First-principles data

With DFT-PBEsol, we obtain for Y2ZrZn3 (space group P-3m1) a formation energy of -0.29 eV per atom.
Calculations on a 2D sheet of NbAsSe5 (space group P2_1/m) (1 layer) with rVV10 yield a formation energy of -0.29 eV per atom.
Calculations on Ta2NbB4 (space group P1) with PET-MAD-S 1.6 (machine-learned potential) yield a formation energy of -0.85 eV per atom.
With DFT (LDA), we obtain for Ba2CaCdTi2Se8 (space group Pm) (remark: doubtful: it includes the strain energy of another functional's geometry) a formation energy of -1.35 eV per atom.
With BEEF-vdW, we obtain for PtAu (space group P4/nmm) (remark: doubtful: it includes the strain energy of another functional's geometry) a formation energy of 0.08 eV per atom.
With r2SCAN+D3(BJ), we obtain for a sheet of Bi2Sb4S3Te6 (space group Cm) (1 layer) a formation energy of -0.16 eV per atom.
Calculations on CoTi2Ge2 (space group P4/mbm) with PET-OMat-S (machine-learned potential) yield a formation energy of -0.54 eV per atom.
With DFT-HSE06, we obtain for RuCoCuAl (space group F-43m) (remark: doubtful: it includes the strain energy of another functional's geometry) a formation energy of -0.15 eV per atom.
With MS-PBEl, we obtain for WIr2Ga (space group P4/mmm) (remark: doubtful: it includes the strain energy of another functional's geometry) a formation energy of -0.39 eV per atom.
Calculations on HfZr4CN4 (space group Imm2) with optPBE-vdW (remark: doubtful: it includes the strain energy of another functional's geometry) yield a formation energy of -1.74 eV per atom.
With optB86b-vdW, we obtain for YGaI2Cl2 (space group P-1) (remark: doubtful: it includes the strain energy of another functional's geometry) a formation energy of -1.65 eV per atom.
With OFR2, we obtain for NiAuSnSb (space group P3m1) (remark: doubtful: it includes the strain energy of another functional's geometry) a formation energy of -0.21 eV per atom.
With DFT-r2SCAN, we obtain for Tl16AlGa (space group C2/m) a formation energy of 0.08 eV per atom.
Calculations on Ti2GeSi3 (space group Pmm2) with DFT-r2SCAN yield a formation energy of -0.30 eV per atom.
Calculations on Ca2Ir2Ni (space group Immm) with DFT (LDA) (remark: doubtful: it includes the strain energy of another functional's geometry) yield a formation energy of -0.33 eV per atom.
Calculations on Ba2AlSnAs (space group P2_1/m) with DFT-PBEsol yield a formation energy of -0.73 eV per atom.